Calculated properties

## CuIn2Se3Cl (P1), substitutional Pb on the In site (Pb_{In}) (site 1 of 2), sublattice concentration 1/10
r2SCAN results
lattice parameter a: 5.769 Å
b: 5.891 Å
lattice parameter c: 7.084 Å
mean dopant–neighbour distance over the 4 closest atoms: 2.851 Å
atomic volume change ΔΩ/Ω0: 1.208 %

## Ti4AgZn (P4/mmm)
r2SCAN results
lattice parameter a: 2.985 Å
lattice parameter c: 11.17 Å
density ρ: 6.089 g/cm³
⟨dNN⟩: 2.787 Å
mean Ag–neighbor distance (12 nearest neighbors): 2.930 Å

## In6GaAs6Sb (Cm), substitutional Si on the As site (Si_{As}) (site 2 of 6), sublattice concentration 1/18
r2SCAN results
lattice parameter a: 18.88 Å
b: 4.301 Å
lattice parameter c: 10.57 Å
mean dopant–neighbour distance over the 4 closest atoms: 2.564 Å
atomic volume change ΔΩ/Ω0: -0.534 %

## PbHg3Te4 (P-43m), substitutional Sb on the Pb site (Sb_{Pb}), sublattice concentration 1/4
r2SCAN results
lattice parameter a: 6.758 Å
mean dopant–neighbour distance over the 4 closest atoms: 3.002 Å
atomic volume change ΔΩ/Ω0: -0.181 %

## BaPbHf2O6 (Amm2), substitutional Zr on the Hf site (Zr_{Hf}), sublattice concentration 1/6
r2SCAN results
lattice parameter a: 8.321 Å
b: 5.881 Å
lattice parameter c: 5.936 Å
mean dopant–neighbour distance over the 6 closest atoms: 2.104 Å
atomic volume change ΔΩ/Ω0: 0.442 %

## Cd3Zn3Se5Te (P3m1), I substituting for Se (site 2 of 5), 1 in 15
r2SCAN results
lattice parameter a: 4.277 Å
lattice parameter c: 20.90 Å
mean dopant–neighbour distance over the 4 closest atoms: 2.978 Å
atomic volume change ΔΩ/Ω0: 3.235 %

## Nb2Fe (I4/mmm)
r2SCAN results
lattice parameter a: 3.131 Å
lattice parameter c: 9.809 Å
density ρ: 8.345 g/cm³
⟨dNN⟩: 2.692 Å
separation of the closest pair of atoms: 2.692 Å

## FeAl (Pm-3m), Nb substituting for Al, 1 in 16
PBEsol results
lattice parameter a: 2.856 Å
mean dopant–neighbour distance over the 8 closest atoms: 2.510 Å
atomic volume change ΔΩ/Ω0: 1.206 %